| crystal | space group | system | theory | remark | result |
|---|---|---|---|---|---|
| Ti3PdNi2 | P4/mmm | - | rMS-RPBEl | - | density of states within about 0.2 eV of the Fermi level 1.317 states/eV per atom |
| Zr5MoRh4 | P4/mmm | - | HSE12s | - | density of states within about 0.2 eV of the Fermi level 0.643 states/eV per atom |
| Hf₂Pt₃ | No. 139 | (001) surface, 7.3 Å film | HSE06 hybrid DFT | doubtful | density of states within about 0.2 eV of the Fermi level 0.678 states/eV per atom |
| Ag₄AuIn | No. 156 | (112̄0) surface, 5.9 Å film | HSE06 hybrid DFT | doubtful | density of states within about 0.2 eV of the Fermi level 0.254 states/eV per atom |
| MoNb₅ | No. 65 | (010) surface, 20.5 Å film | LDA (VWN) | - | density of states within about 0.2 eV of the Fermi level 1.145 states/eV per atom |
| Ga₂PdY | No. 63 | (010) surface, 5.0 Å film | HSE06 hybrid DFT | - | density of states within about 0.2 eV of the Fermi level 0.524 states/eV per atom |
| CaCo₂NSi₂ | No. 139 | (100) surface, 3.7 Å film | HSE06 hybrid DFT | - | density of states within about 0.2 eV of the Fermi level 0.298 states/eV per atom; largest spin moment on one atom 1.537 μB |
| FeSi₂Zr₂ | No. 127 | (100) surface, 12.3 Å film | optB88-vdW | - | density of states within about 0.2 eV of the Fermi level 0.679 states/eV per atom |
| F₆KRh | No. 166 | (112̄0) surface, 7.5 Å film | TASK | - | density of states within about 0.2 eV of the Fermi level 0.854 states/eV per atom; spin polarisation near the Fermi level -100 %; largest spin moment on one atom 1.287 μB |
| Al₅Cu₄Ni | No. 123 | - | HSE06 hybrid DFT | - | density of states within about 0.2 eV of the Fermi level 0.159 states/eV per atom |
| Mo₂ReS₅Te | No. 8 | 2D sheet, 2 layers | r2SCAN+D3(BJ) | - | density of states within about 0.2 eV of the Fermi level 0.402 states/eV per atom |
| AuCuPd₄ | No. 123 | - | HSEsol | - | density of states within about 0.2 eV of the Fermi level 0.589 states/eV per atom |
| C₅Ta₃V₂ | - | (100) surface slab, about 9 Å thick ({211} on the underlying cubic axes), with W for the outermost Ta | v2-sregTM | - | density of states within about 0.2 eV of the Fermi level 0.442 states/eV per atom |
| N₅Sn₂Ti₃ | No. 12 | (100) surface, 5.0 Å film | DFT (PBEsol) | - | density of states within about 0.2 eV of the Fermi level 0.234 states/eV per atom |
| BaRu2Ge2 | Fddd | (100) surface, 7.9 Å film | AM05 | - | density of states within about 0.2 eV of the Fermi level 0.778 states/eV per atom |
| RuSiTa | No. 62 | (010) surface, 7.7 Å film | r2SCAN meta-GGA | - | density of states within about 0.2 eV of the Fermi level 0.794 states/eV per atom |
| HfTe₄ | No. 124 | - | r2SCAN meta-GGA | - | density of states within about 0.2 eV of the Fermi level 0.169 states/eV per atom |
| MgZn2Al2 | I4/mmm | (100) surface, 11.6 Å film | TM | doubtful | density of states within about 0.2 eV of the Fermi level 0.412 states/eV per atom |
| Hf₂Si₄Ta₃ | No. 14 | (010) surface, 10.2 Å film | r2SCAN+SOC | doubtful: the average over energy may be far from the value at the Fermi level itself, and can even change the other way | density of states within about 0.2 eV of the Fermi level 0.430 states/eV per atom |
| Co₂Ni₆Pd | No. 12 | (001) surface, 7.1 Å film | DFT-LDA | - | density of states within about 0.2 eV of the Fermi level 1.631 states/eV per atom; spin polarisation near the Fermi level -77.78 %; largest spin moment on one atom 1.682 μB |
| AuIn8 | I4/mmm | (100) surface, 19.6 Å film | HISS | - | density of states within about 0.2 eV of the Fermi level 0.327 states/eV per atom |
| BaGaIrSr | No. 160 | - | DFT (PBEsol) | - | density of states within about 0.2 eV of the Fermi level 0.798 states/eV per atom; mean Fermi velocity 2.621 10⁵ m/s; shear modulus (Hill average) 6.91 GPa; Young's modulus (Hill average) 18.93 GPa; elastic constant C11 61.34 GPa; elastic constant C12 41.23 GPa |
| Al₅Co₂CuRu₂ | No. 123 | (110) surface, 8.4 Å film | r2SCAN meta-GGA | - | density of states within about 0.2 eV of the Fermi level 0.578 states/eV per atom |
| Co₄Ge₆Mg | No. 121 | (001) surface, 4.3 Å film | DFT (PBEsol) | - | density of states within about 0.2 eV of the Fermi level 0.940 states/eV per atom |
| SrZn2GeSi | I4mm | (100) surface, 8.7 Å film | r2SCAN meta-GGA | doubtful | density of states within about 0.2 eV of the Fermi level 0.304 states/eV per atom |
| LaNiRhSbSn | No. 129 | (100) surface, 4.4 Å film | DFT (PBEsol) | - | density of states within about 0.2 eV of the Fermi level 0.615 states/eV per atom |
| Pt₄Rh₄V | No. 139 | (110) surface, 5.8 Å film | DFT (PBEsol) | - | density of states within about 0.2 eV of the Fermi level 1.269 states/eV per atom |
| Cu₅Ni | No. 164 | (101̄0) surface, 6.5 Å film | HSE06 hybrid DFT | - | density of states within about 0.2 eV of the Fermi level 0.236 states/eV per atom; spin polarisation near the Fermi level -8.94 %; largest spin moment on one atom 0.898 μB |
| MoSe₄Ta | No. 6 | 2D sheet, 2 layers | r2SCAN+D3(BJ)-ATM+SOC | - | density of states within about 0.2 eV of the Fermi level 0.490 states/eV per atom |
| dihafnium sulfide (Hf₂S) | No. 164 | (112̄0) surface, 5.1 Å film | DFT (PBEsol) | - | density of states within about 0.2 eV of the Fermi level 0.948 states/eV per atom |
| Nb2Ti3C5 | C2/m | - | DFT-LDA | - | density of states within about 0.2 eV of the Fermi level 0.296 states/eV per atom |
| Ag₄AuZn₄ | No. 139 | - | SCAN+rVV10 | - | density of states within about 0.2 eV of the Fermi level 0.266 states/eV per atom |